{"formula": "Mo4PdTi5", "sg": "No. 123", "xc": "r²SCAN", "R(450 nm) [%]": 53, "R(550 nm) [%]": 53, "R(633 nm) [%]": 58, "R(650 nm) [%]": 59}
{"formula": "CuRh5Si2Y2", "sg": "No. 127", "xc": "r²SCAN", "Bader partial charge averaged over Y sites [e]": 1.72, "Bader partial charge averaged over Rh sites [e]": -0.92, "Bader partial charge averaged over Cu sites [e]": 0.02, "Bader partial charge averaged over Si sites [e]": 0.58}
{"formula": "Ba5LaTe6", "sg": "C2/m", "xc": "r2SCAN+rVV10", "V/N [A^3/atom]": 41.0}
{"formula": "Hf2In2NTi4", "sg": "No. 139", "xc": "r²SCAN", "elastic constant C11 [GPa]": 201, "elastic constant C12 [GPa]": 57.9, "elastic constant C13 [GPa]": 108, "elastic constant C33 [GPa]": 156, "elastic constant C44 [GPa]": 84.3, "elastic constant C66 [GPa]": 56.3}
{"formula": "Gd4O12Zr3", "sg": "No. 2", "xc": "r²SCAN", "rigidity modulus [GPa]": 77.5, "elastic modulus [GPa]": 201, "transverse contraction ratio": 0.30, "crystallographic density Dx [g/cm^3]": 6.99, "B [GPa]": 165, "universal anisotropy index A^U": 0.22}
{"formula": "Ir4Rh", "sg": "No. 87", "xc": "r²SCAN", "NN Ir–Ir separation [angstrom]": 2.70, "shortest Rh–Ir distance [angstrom]": 2.71}
{"formula": "Ag2ScY", "sg": "No. 225", "xc": "r²SCAN", "mean Y Bader volume [Å^3]": 16.2, "mean Sc Bader volume [Å^3]": 13.2, "mean Ag Bader volume [Å^3]": 29.2}
{"formula": "Cu4Ga3SnY2", "sg": "No. 115", "xc": "r²SCAN", "shortest Cu–Ga distance [angstrom]": 2.35, "shortest Cu–Sn distance [angstrom]": 2.56, "shortest Y–Ga distance [angstrom]": 3.15}
{"formula": "Co2K2Na4O5", "sg": "No. 136", "xc": "r2SCAN+U shifted to the HSE06 gap", "refractive index in the long-wavelength limit": 1.76, "optical dielectric constant": 3.11, "n at 589 nm": 1.82, "double refraction at long wavelengths": 0.018, "Δn at 589 nm": 0.011, "Abbe coefficient": 17}
{"formula": "SrPtF5", "sg": "C2/c", "xc": "r²SCAN", "formation energy [eV/atom]": -2.58}
{"formula": "In3La2Zn", "sg": "No. 25", "xc": "r²SCAN", "n(In 5s) per atom summed over filled states": 1.1, "centroid of the occupied In 5s PDOS (EF = 0) [eV]": -5.87, "n(In 5p) per atom summed over filled states": 2.2, "centroid of the occupied In 5p PDOS (EF = 0) [eV]": -2.14}
{"formula": "Ca2IrMnO6", "sg": "No. 14", "xc": "r2SCAN+U", "elastic constant C44 [GPa]": 89.5, "elastic constant C55 [GPa]": 75.1, "elastic constant C66 [GPa]": 22.9, "elastic constant C15 [GPa]": -12.2, "elastic constant C25 [GPa]": -2.5, "elastic constant C35 [GPa]": 9.3}
{"formula": "NpSn3", "sg": "No. 221", "xc": "r²SCAN", "net magnetization [μB per atom]": 0.00}
{"formula": "Ag2CuSr2", "sg": "No. 12", "xc": "r²SCAN", "free-carrier plasma frequency [eV]": 3.51, "root mean square (RMS) electron velocity on the Fermi surface [×10⁵ m/s]": 5.10, "ρλ [×10⁻¹⁶ Ω m²]": 23.0, "lowest free-carrier plasma energy [eV]": 3.22, "Drude plasma energy (maximum over directions) [eV]": 3.93, "resistivity–mean free path product along the best axis [×10⁻¹⁶ Ω m²]": 20.1}
{"formula": "P2SiZr", "sg": "No. 6", "xc": "r²SCAN", "remark": "metallic, and in good metals electrons carry most of the heat", "ratio of bulk to shear moduli (K/G)": 1.37, "compressional wave velocity [km/s]": 7.30, "shear sound velocity [km/s]": 4.44, "vm [km/s]": 4.91, "Debye characteristic temperature [K]": 568, "minimum phonon thermal conductivity [W/m-K]": 1.4}
{"formula": "Pd8Ga2P", "sg": "P4/mmm", "xc": "r²SCAN", "compression modulus [GPa]": 179}
{"formula": "GeHf2P", "sg": "No. 194", "xc": "r²SCAN", "interband ε2 at 0.5 eV": 12, "interband ε2 at 0.75 eV": 13, "interband ε2 at 1 eV": 13, "interband ε2 at 1.25 eV": 16, "interband ε2 at 1.5 eV": 18, "interband ε2 at 2 eV": 21}
{"formula": "Cs3CaIn3I8", "sg": "R-3m", "xc": "r2SCAN+rVV10", "convex hull distance ΔE_hull [meV/atom]": 75, "cohesive energy Ec [eV/atom]": 2.84, "crystallographic density Dx [g/cm^3]": 3.97, "ΔHf (incl. SOC) [eV/atom]": -1.218}
{"formula": "Ir2LaMg3PtY2", "sg": "No. 38", "xc": "r²SCAN", "N(EF) with SOC [per eV per atom]": 0.50, "cohesive energy per atom with spin-orbit coupling (SOC) [eV/atom]": 4.67}
{"formula": "B2Ba2O5", "sg": "No. 14", "xc": "r²SCAN", "V/N [A^3/atom]": 16.1}
{"formula": "Sb2Sc7Te2", "sg": "No. 44", "xc": "r²SCAN", "formation energy [eV/atom]": -0.92}
{"formula": "AgCl5K2Zn", "sg": "No. 36", "xc": "r2SCAN+rVV10", "electric field gradient (EFG) Vzz at silver nuclei [×10²¹ V/m²]": 3.99, "Ag quadrupolar asymmetry parameter ηQ": 0.06, "electric field gradient (EFG) Vzz at zinc nuclei [×10²¹ V/m²]": -1.64, "Zn quadrupolar asymmetry parameter ηQ": 0.02, "Zn quadrupolar coupling constant CQ (absolute value) [MHz]": 4.85, "maximum zinc nuclear quadrupole resonance (NQR) frequency [MHz]": 1.45}
{"formula": "AsAu2Ca2P", "sg": "No. 187", "xc": "r²SCAN", "n(P 3p) per atom summed over filled states": 4.5, "centroid of the occupied P 3p PDOS (EF = 0) [eV]": -3.88}
{"formula": "Ba2InAlSe5", "sg": "Cmc21", "xc": "r2SCAN+rVV10", "Al quadrupolar coupling constant CQ (absolute value) [MHz]": 3.62, "maximum aluminum nuclear quadrupole resonance (NQR) frequency [MHz]": 0.976}